DFT results

formula	symmetry	system	theory	remark	result
Cl9K2Nb3	C2/m, #12	-	r²SCAN+rVV10	-	atomic volume 24.8 Å^3/atom
NaIn3As2Se2	P-4m2	-	r²SCAN+rVV10	-	incompressibility 43 GPa
CuCr2Te4	Fd-3m	(210) surface	r²SCAN	-	surface energy γ 0.63 J m-2
GaN2V4 (011)	Cmcm, #63	-	r²SCAN	-	surface energy γ 2.03 J m-2
AgGaHg2Se4	I-42m, #121	-	r²SCAN+rVV10	-	enthalpy of formation -0.37 eV atom⁻¹
Ni16O48Si15Sn	P1, #1	-	r²SCAN+U	or more	electron effective mass in the heaviest direction 50 m_e; hole effective mass in the heaviest direction 50 m_e
dhcp La (10-10)	-	-	r²SCAN	-	surface energy γ 0.78 J m-2
CaPbPd	Pnma, #62	H at an interstitial site	r²SCAN	-	H binding energy (one added atom) 0.17 eV; relaxation volume Ω_rel of an interstitial hydrogen atom 2.6 Å3; change in total magnetization of the cell upon insertion of one H atom 0.00 μB
LaPtSi	P2_13, #198	-	r²SCAN	-	incompressibility 113 GPa
MgZnS2	Pna21	-	HSE06	-	theoretical minimum direct energy gap 4.08 eV
Ag2GaInSe4	I-4, #82	-	the study of doping limits (r²SCAN, against HSE06's band edges)	-	CBM energy minus n-type Fermi-level pinning energy -0.032 eV; p-type doping limit above the VBM -0.03 eV
Ag2BaIn2 (201)	Pnma, #62	-	r²SCAN	-	surface energy γ 0.71 J m-2
orthorhombic CdCu2GeS4 (010)	-	-	r²SCAN	on (010), C next to Cu, H to Cu and S	r2SCAN E_act for CH4_ads dissociation 2.36 eV; energy barrier for dissociating gaseous CH4 on the surface (r²SCAN) 2.265 eV; r2SCAN energy of CH4 fragments coadsorbed on neighboring sites 2.25 eV; transition-state (TS) energy for CH4 splitting at the r2SCAN level 2.26 eV
C3MoTa2 (001)	Immm, #71	-	r²SCAN	-	surface energy γ 1.49 J m-2
perovskite CMgNi3 (211)	-	nonmagnetic calculation	PBEsol	-	surface energy γ 2.18 J m-2
Bi8In3Nb4O28Sb	P2/m, #10	-	HSE06	-	theoretical E_gap 1.61 eV